TbVB4 (Cmmm) by DFT-r2SCAN → mass density 6.96 g/cc, energy relative to competing phases -11 meV per atom, DOS at EF 0.18 per eV per atom